PET-OMat-S (machine-learned potential) run on orthorhombic FeNiPdPt (Pmmm, #47) finished: K0 = 139 GPa
PBEsol run on wurtzite AlSb finished: K0 = 54 GPa [experiment: AlSb (F-43m): bulk modulus 58.17 GPa]
PET-OMat-S (machine-learned potential) run on orthorhombic BiO4V (Cmmm, #65) finished: K0 = 147 GPa [experiment: BiO4V (C2/c): bulk modulus 150 GPa]
PET-OMat-S (machine-learned potential) run on orthorhombic Ga2Pb2SrZr (Amm2, #38) finished: K0 = 40 GPa